Simulation summary

AlLa₂O₆Ru [R3̄] by PBEsol → lowest optical phonon at the zone centre (negative if imaginary) 66.46 cm⁻¹
CoV₈ [I4/mmm] by MACE-MPA-0 (machine-learned potential) → lowest optical phonon at the zone centre (negative if imaginary) 129.0 cm⁻¹
Ag₂S₆SeV₃ [P6̄2m] by SevenNet-0 (machine-learned potential) → lowest optical phonon at the zone centre (negative if imaginary) -95.46 cm⁻¹
NbO₄Ru [I4₁md] by SevenNet-l3i5 (machine-learned potential) → lowest optical phonon at the zone centre (negative if imaginary) 119.1 cm⁻¹
ScZr3In3 [P63/m] by PET-MAD-S 1.6 (machine-learned potential) → lowest optical phonon at the zone centre (negative if imaginary) 63.37 cm⁻¹
CoNi₃Ru₂ [P3m1] by PET-OMat-S (machine-learned potential) → lowest optical phonon at the zone centre (negative if imaginary) 75.46 cm⁻¹
HfNiRhZn [I4̄m2] by MACE-MPA-0 (machine-learned potential) → lowest optical phonon at the zone centre (negative if imaginary) 130.4 cm⁻¹
CoGa₂Ti [Cmcm] by MACE-MPA-0 (machine-learned potential) → lowest optical phonon at the zone centre (negative if imaginary) 101.5 cm⁻¹
AgAl₂Cu₄Ni [R3m] by SevenNet-0 (machine-learned potential) → lowest optical phonon at the zone centre (negative if imaginary) 51.92 cm⁻¹
ordered Cd₀.₂Zn₀.₈Se₀.₄Te₀.₆ [R3m] by Stillinger-Weber (force field) → lowest optical phonon at the zone centre (negative if imaginary) 33.09 cm⁻¹
Cu2ZnSiO4 [C2/m] by SevenNet-0+D3(BJ) (machine-learned potential) → lowest optical phonon at the zone centre (negative if imaginary) 107.3 cm⁻¹
AsFe₃ [P6₃/mmc] by PBEsol → lowest optical phonon at the zone centre (negative if imaginary) 99.42 cm⁻¹
Mg3MnO4 [I4/mmm] by rigid-ion Morse (force field) (remark: not the ground state) → lowest optical phonon at the zone centre (negative if imaginary) 210.1 cm⁻¹
Au₃Ni₂PdSn₆ [P3̄m1] by PET-OMat-S (machine-learned potential) → lowest optical phonon at the zone centre (negative if imaginary) 36.37 cm⁻¹
C₅OTi₆ [C2/m] by MACE-MPA-0 (machine-learned potential) → lowest optical phonon at the zone centre (negative if imaginary) 210.5 cm⁻¹
CoNi₂Pt₂ [R3m] by PBEsol → lowest optical phonon at the zone centre (negative if imaginary) 50.79 cm⁻¹
AgBi₆Pt [R3̄] by r2SCAN → lowest optical phonon at the zone centre (negative if imaginary) 31.36 cm⁻¹
SrSn2Se3 [Pmc21] by PET-OMAD-S (machine-learned potential) → lowest optical phonon at the zone centre (negative if imaginary) 27.02 cm⁻¹
Cu₂GaLaSn [P4/nmm] by PBEsol → lowest optical phonon at the zone centre (negative if imaginary) 17.42 cm⁻¹
As₂SiSr [I4̄2d] by PET-OMAD-S (machine-learned potential) → lowest optical phonon at the zone centre (negative if imaginary) 48.55 cm⁻¹
CoCu₂Pt₃ [Pmm2] by PBEsol → lowest optical phonon at the zone centre (negative if imaginary) 68.00 cm⁻¹
Ge₂MgSrZn₂ [P3̄m1] by PBEsol → lowest optical phonon at the zone centre (negative if imaginary) 39.53 cm⁻¹
Co₈V₅ [R3̄m] by r2SCAN (remark: doubtful) → lowest optical phonon at the zone centre (negative if imaginary) 102.4 cm⁻¹
Al₃Ti₄ [P6₃/m] by EAM (force field) → lowest optical phonon at the zone centre (negative if imaginary) 94.55 cm⁻¹
MnNi₅ [Cmmm] by MACE-MPA-0 (machine-learned potential) → lowest optical phonon at the zone centre (negative if imaginary) 159.3 cm⁻¹
BeCd₂SeTe₂ [I4̄m2] by PBEsol → lowest optical phonon at the zone centre (negative if imaginary) 39.14 cm⁻¹
Ge₂YZn₂ [Cmcm] by PET-MAD-S 1.6 (machine-learned potential) → lowest optical phonon at the zone centre (negative if imaginary) 53.52 cm⁻¹
BiIn₂NiPd [P3m1] by PBEsol → lowest optical phonon at the zone centre (negative if imaginary) 65.00 cm⁻¹
Co₈Mo [I4/mmm] by PET-OMat-S (machine-learned potential) → lowest optical phonon at the zone centre (negative if imaginary) 147.4 cm⁻¹
Cl₆LiRbSn [P312] by PBEsol → lowest optical phonon at the zone centre (negative if imaginary) 45.59 cm⁻¹
Hf5ZrCo4 [P4/mmm] by PET-OMat-S (machine-learned potential) → lowest optical phonon at the zone centre (negative if imaginary) 37.98 cm⁻¹
Zr4Al [I4/m] by MACE-MPA-0 (machine-learned potential) → lowest optical phonon at the zone centre (negative if imaginary) 59.68 cm⁻¹